{"formula": "RhScBaO6", "sg": "P312, No. 149", "xc": "BLYP", "DOS near EF (about ±0.2 eV) [states/eV per atom]": 0.628, "spin polarisation near the Fermi level [%]": 69.76, "maximum spin magnetic moment on a single atom [Bohr magnetons]": 0.909}
{"formula": "CdMgCa2Sr2P4", "sg": "Cm, No. 8", "case": "+2% uniaxial strain along [100]", "xc": "evGW0@PBEsol", "theoretical electronic band gap [eV]": 2.0}
{"formula": "Al2In4N3As3", "sg": "P3m1, No. 156", "xc": "DFT (PBEsol)", "E_f [eV atom⁻¹]": -0.1}
{"formula": "PbNb5", "sg": "Cmmm, No. 65", "xc": "HSEsol", "DOS near EF (about ±0.2 eV) [states/eV per atom]": 0.632}
{"formula": "TiMoV2N4", "sg": "P-6m2, No. 187", "xc": "DFT (r2SCAN)", "E_f [eV atom⁻¹]": -1.1}
{"formula": "Pt3AuSi6", "sg": "R-3m", "xc": "DFT (r2SCAN)", "lattice constant a [Å]": 3.976, "c-axis lattice parameter [Å]": 36.01, "crystal density [g/cm3]": 9.609, "⟨dNN⟩ [Å]": 2.478}
{"formula": "Cu3YLa2O6", "sg": "C2/m, No. 12", "case": "+3% biaxial strain in the (001) plane, other dimensions held", "xc": "DFT (PBEsol)", "theoretical electronic band gap [eV]": 2.4}
{"formula": "TiV4W", "sg": "F-43m", "xc": "PET-OMat-S (machine-learned potential)", "polycrystalline P-wave velocity [km/s]": 5.390, "aggregate shear-wave velocity VS [km/s]": 2.353, "Debye temperature from elastic constants [K]": 324.4}
{"formula": "Au5Zn", "sg": "P-62m", "case": "-1.5% uniaxial strain along [0001], other dimensions held", "xc": "DFT (r2SCAN)", "⟨dNN⟩ [Å]": 2.840, "shortest Au nearest-neighbour distance [Å]": 2.813, "distance from gold to the furthest atom in its first coordination sphere [Å]": 2.908}
{"formula": "Ge6S5", "sg": "C2/m, No. 12", "xc": "DFT (PBEsol)", "crystal density [g/cm3]": 4.747, "⟨dNN⟩ [Å]": 2.523, "lattice constant a [Å]": 6.202, "lattice constant b [Å]": 11.58, "c-axis lattice parameter [Å]": 6.289, "lattice parameter β (conventional cell) [degrees]": 112.6}
{"formula": "VTlF8", "sg": "Amm2, No. 38", "case": "+2% uniaxial strain along [001]", "xc": "rSCAN", "remark": "doubtful", "directional harmonic mean hole mass ⟨1/mh*⟩⁻¹ [m₀]": 0.909}
{"formula": "Lu6TeSSe", "sg": "Cm, No. 8", "xc": "PET-OMat-S (machine-learned potential)", "lowest q = 0 optical phonon frequency ν_opt (minus sign if imaginary) [cm^-1]": 41.77}
{"formula": "Ga2Ag2Se3S", "sg": "Fmm2, No. 42", "case": "on the lattice of In2Ga2Se3S", "xc": "DFT (r2SCAN)", "remark": "doubtful: the cells may differ in a second way, such as a distortion that only some of them made, so their differences needn't come from the stated change", "average electron effective mass [m₀]": 0.17}
{"formula": "TaCo2Ni", "sg": "I-4m2", "case": "+3% shear strain between [100] and [001]", "xc": "DFT (PBEsol)", "net magnetization [Bohr magnetons per atom]": 0.4}
{"formula": "C5H5Br2N", "sg": "Pca21", "xc": "HSE06+D3(BJ)", "theoretical electronic band gap [eV]": 3.6}
{"formula": "C4H10F4GeS2", "sg": "P2_1/c, No. 14", "xc": "HISS", "average electron effective mass [m₀]": 2.98}